polar orthorhombic (Pca21) Hf0.5Zr0.5O2 with Ti on 3.12% of the cation sites, stress-free, one quasi-random Zr16Hf15TiO64 cell, single domain, axis 1 the long one and 3 along the polarization as counted from fluorite
functional: DFT (r2SCAN)
remark: not checked against measurements
piezoelectric constant e33: -1.60 C/m²
piezoelectric constant e31: -2.44 C/m²
piezoelectric constant e32: -1.96 C/m²
piezoelectric constant e15: -0.43 C/m²
piezoelectric constant e24: 0.65 C/m²

HfO2 (polar orthorhombic Pca2₁) doped with Sc on 6.25% of the cation sublattice and charge-balanced by vacancies on 1.56% of O sites, biaxially strained (+1%) (111) film, one Hf30Sc2O63 special quasi-random supercell, monodomain state, direction 1 the long axis and direction 3 the polar axis, with P measured from fluorite
functional: r2SCAN+rVV10
remark: not checked against measurements
piezoelectric constant e33: -1.14 C/m²
piezoelectric constant e31: -1.70 C/m²
piezoelectric constant e32: -1.39 C/m²
piezoelectric constant e15: -0.26 C/m²
piezoelectric constant e24: 0.62 C/m²

Gd-doped wurtzite AlN with Gd on 41.7% of cation sites, single-domain, fully relaxed Al28Gd20N48 supercell, one special quasi-random structure
functional: hybrid DFT (HSE06)
remark: not checked against measurements
piezoelectric constant e33: 2.01 C/m²
piezoelectric constant e31: -0.61 C/m²
piezoelectric constant e15: -0.39 C/m²
piezoelectric constant e31,f of a clamped film: -1.78 C/m²

wurtzite AlN with Mg on 16.7% of the cation sites and V on 8.33% of the cation sites, stress-free, one quasi-random Al36Mg8V4N48 cell, single domain
functional: DFT (LDA)
remark: not checked against measurements
piezoelectric constant e33: 1.80 C/m²
piezoelectric constant e31: -0.61 C/m²
piezoelectric constant e15: -0.29 C/m²
piezoelectric constant e31,f of a clamped film: -1.35 C/m²

wurtzite AlN co-doped with Zn (25% of cation sites) and Ta (12.5% of cation sites), single-domain, fully relaxed Al30Zn12Ta6N48 supercell, one special quasi-random structure
functional: r2SCAN+rVV10
remark: not checked against measurements
piezoelectric constant e33: 1.73 C/m²
piezoelectric constant e31: -0.48 C/m²
piezoelectric constant e15: -0.26 C/m²
piezoelectric constant e31,f of a clamped film: -1.17 C/m²

wurtzite Al0.67Sc0.33N co-doped with Ca (2.08% of cation sites) and Si (2.08% of cation sites), single-domain, fully relaxed Al30Sc16SiCaN48 supercell, one special quasi-random structure
functional: r2SCAN+rVV10
remark: not checked against measurements
piezoelectric constant e33: 2.52 C/m²
piezoelectric constant e31: -0.69 C/m²
piezoelectric constant e15: -0.27 C/m²
piezoelectric constant e31,f of a clamped film: -2.31 C/m²

La-doped wurtzite Al0.83Sc0.17N with La on 12.5% of cation sites, single-domain, fully relaxed Al34Sc8La6N48 supercell, one special quasi-random structure
functional: hybrid DFT (HSE06)
remark: not checked against measurements
piezoelectric constant e33: 2.08 C/m²
piezoelectric constant e31: -0.62 C/m²
piezoelectric constant e15: -0.45 C/m²
piezoelectric constant e31,f of a clamped film: -1.63 C/m²

hafnium-doped wurtzite ZnO (2.08% of the cation sites) with 2.08% compensating cation vacancies, single-domain, fully relaxed Zn46HfO48 supercell, one special quasi-random structure
functional: DFT (r2SCAN)
remark: not checked against measurements
piezoelectric constant e33: 1.47 C/m²
piezoelectric constant e31: -0.54 C/m²
piezoelectric constant e15: -0.46 C/m²
piezoelectric constant e31,f of a clamped film: -1.34 C/m²

polar o-phase of HfO2 (Pca2₁), ε_biax = +1%, (011) film, monodomain, axes: 1 long, 3 along P (P = 0 in fluorite)
functional: DFT (r2SCAN)
remark: not checked against measurements
piezoelectric constant e33: -1.42 C/m²
piezoelectric constant e31: -2.44 C/m²
piezoelectric constant e32: -1.64 C/m²
piezoelectric constant e15: -0.45 C/m²
piezoelectric constant e24: 0.57 C/m²

Hf0.5Zr0.5O2 (polar orthorhombic Pca2₁) doped with Bi on 12.5% of the cation sublattice and charge-balanced by vacancies on 3.12% of O sites, fully relaxed, one Hf14Zr14Bi4O62 special quasirandom structure (SQS), single-domain, x_1 along the long axis and x_3 along P, with P referenced to fluorite
functional: DFT (LDA)
remark: not checked against measurements
piezoelectric constant e33: -1.63 C/m²
piezoelectric constant e31: -1.28 C/m²
piezoelectric constant e32: -1.64 C/m²
piezoelectric constant e15: -0.27 C/m²
piezoelectric constant e24: 0.73 C/m²

polar orthorhombic ZrO2 (space group Pca2_1) with 3.12% of the cations replaced by Zn and 3.12% by Mo, fully relaxed, one Zr30ZnMoO64 special quasirandom structure (SQS), single-domain, x_1 along the long axis and x_3 along P, with P referenced to fluorite
functional: r2SCAN+rVV10
remark: not checked against measurements
piezoelectric constant e33: -1.93 C/m²
piezoelectric constant e31: -2.56 C/m²
piezoelectric constant e32: -2.27 C/m²
piezoelectric constant e15: -0.34 C/m²
piezoelectric constant e24: 0.73 C/m²

polar orthorhombic (Pca21) Hf0.5Zr0.5O2 with Ti on 6.25% of the cation sites, biaxially strained (+1%) (001) film, one Hf15Zr15Ti2O64 special quasi-random supercell, monodomain state, direction 1 the long axis and direction 3 the polar axis, with P measured from fluorite
functional: r2SCAN+rVV10
remark: not checked against measurements
piezoelectric constant e33: -2.20 C/m²
piezoelectric constant e31: -3.27 C/m²
piezoelectric constant e32: -2.29 C/m²
piezoelectric constant e15: -0.60 C/m²
piezoelectric constant e24: 0.55 C/m²

wurtzite AlN with Sr on 25% of the cation sites and Hf on 25% of the cation sites, stress-free, one quasi-random Al24Sr12Hf12N48 cell, single domain
functional: r2SCAN+rVV10
remark: not checked against measurements
piezoelectric constant e33: 1.71 C/m²
piezoelectric constant e31: -0.43 C/m²
piezoelectric constant e15: -0.33 C/m²
piezoelectric constant e31,f of a clamped film: -1.52 C/m²

titanium-doped wurtzite Zn0.67Mg0.33O (2.08% of the cation sites) with 2.08% compensating cation vacancies, single-domain, fully relaxed Zn30Mg16TiO48 supercell, one special quasi-random structure
functional: DFT (LDA)
remark: not checked against measurements
piezoelectric constant e33: 1.51 C/m²
piezoelectric constant e31: -0.61 C/m²
piezoelectric constant e15: -0.45 C/m²
piezoelectric constant e31,f of a clamped film: -1.52 C/m²

Mg-doped wurtzite ZnO with Mg on 66.7% of cation sites, single-domain, fully relaxed Mg32Zn16O48 supercell, one special quasi-random structure
functional: DFT (r2SCAN)
remark: not checked against measurements
piezoelectric constant e33: 1.59 C/m²
piezoelectric constant e31: -0.65 C/m²
piezoelectric constant e15: -0.43 C/m²
piezoelectric constant e31,f of a clamped film: -1.60 C/m²

polar orthorhombic (Pca21) ZrO2 with Ti on 12.5% of the cation sites, biaxially strained (-2%) (001) film, one Zr28Ti4O64 special quasi-random supercell, monodomain state, direction 1 the long axis and direction 3 the polar axis, with P measured from fluorite
functional: r2SCAN+rVV10
remark: not checked against measurements
piezoelectric constant e33: -1.15 C/m²
piezoelectric constant e31: -1.68 C/m²
piezoelectric constant e32: -2.49 C/m²
piezoelectric constant e15: -0.23 C/m²
piezoelectric constant e24: 0.95 C/m²

Hf0.5Zr0.5O2 (polar orthorhombic Pca2₁) doped with Ca on 3.12% of the cation sublattice and charge-balanced by vacancies on 1.56% of O sites, biaxially strained (0%) (001) film, one Zr16Hf15CaO63 special quasi-random supercell, monodomain state, direction 1 the long axis and direction 3 the polar axis, with P measured from fluorite
functional: DFT (r2SCAN)
remark: not checked against measurements
piezoelectric constant e33: -1.21 C/m²
piezoelectric constant e31: -1.54 C/m²
piezoelectric constant e32: -1.59 C/m²
piezoelectric constant e15: -0.25 C/m²
piezoelectric constant e24: 0.64 C/m²

wurtzite Al0.67Sc0.33N with Ca on 2.08% of the cation sites and Ti on 2.08% of the cation sites, stress-free, one quasi-random Al30Sc16TiCaN48 cell, single domain
functional: DFT (LDA)
remark: not checked against measurements
piezoelectric constant e33: 2.99 C/m²
piezoelectric constant e31: -0.78 C/m²
piezoelectric constant e15: -0.26 C/m²
piezoelectric constant e31,f of a clamped film: -3.19 C/m²

Hf0.5Zr0.5O2 (polar orthorhombic Pca2₁) doped with La on 6.25% of the cation sublattice and charge-balanced by vacancies on 1.56% of O sites, biaxially strained (+3%) (111) film, one Hf15Zr15La2O63 special quasi-random supercell, monodomain state, direction 1 the long axis and direction 3 the polar axis, with P measured from fluorite
functional: r2SCAN+rVV10
remark: not checked against measurements
piezoelectric constant e33: -2.29 C/m²
piezoelectric constant e31: -6.11 C/m²
piezoelectric constant e32: -4.80 C/m²
piezoelectric constant e15: -0.51 C/m²
piezoelectric constant e24: 0.72 C/m²

HfO2 (polar orthorhombic Pca2₁) doped with Mg on 3.12% of the cation sublattice and charge-balanced by vacancies on 1.56% of O sites, biaxially strained (-1%) (001) film, one Hf31MgO63 special quasi-random supercell, monodomain state, direction 1 the long axis and direction 3 the polar axis, with P measured from fluorite
functional: DFT (LDA)
remark: not checked against measurements
piezoelectric constant e33: -1.05 C/m²
piezoelectric constant e31: -0.79 C/m²
piezoelectric constant e32: -1.32 C/m²
piezoelectric constant e15: -0.05 C/m²
piezoelectric constant e24: 0.76 C/m²

wurtzite AlN co-doped with Be on 8.33% of cation sites and O on 8.33% of anion sites, single-domain, fully relaxed Al44Be4N44O4 supercell, one special quasi-random structure
functional: DFT (r2SCAN)
remark: not checked against measurements
piezoelectric constant e33: 1.54 C/m²
piezoelectric constant e31: -0.39 C/m²
piezoelectric constant e15: -0.23 C/m²
piezoelectric constant e31,f of a clamped film: -0.79 C/m²

polar orthorhombic ZrO2 (space group Pca2_1) with 6.25% of the cations replaced by In and 6.25% by Nb, fully relaxed, one Zr28In2Nb2O64 special quasirandom structure (SQS), single-domain, x_1 along the long axis and x_3 along P, with P referenced to fluorite
functional: hybrid DFT (HSE06)
remark: not checked against measurements
piezoelectric constant e33: -1.54 C/m²
piezoelectric constant e31: -2.63 C/m²
piezoelectric constant e32: -1.91 C/m²
piezoelectric constant e15: -0.39 C/m²
piezoelectric constant e24: 0.66 C/m²

HfO2 (polar orthorhombic Pca2₁) doped with Y on 6.25% of the cation sublattice and charge-balanced by vacancies on 1.56% of O sites, biaxially strained (-3%) (001) film, one Hf30Y2O63 special quasi-random supercell, monodomain state, direction 1 the long axis and direction 3 the polar axis, with P measured from fluorite
functional: DFT (LDA)
remark: not checked against measurements; functionals disagree widely
piezoelectric constant e33: -0.69 C/m²

wurtzite AlN with Si on 12.5% of the cation sites and compensating vacancies on 4.17% of the cation sites, stress-free, one quasi-random Al40Si6N48 cell, single domain
functional: hybrid DFT (HSE06)
remark: not checked against measurements
piezoelectric constant e33: 1.52 C/m²
piezoelectric constant e31: -0.55 C/m²
piezoelectric constant e15: -0.32 C/m²
piezoelectric constant e31,f of a clamped film: -0.98 C/m²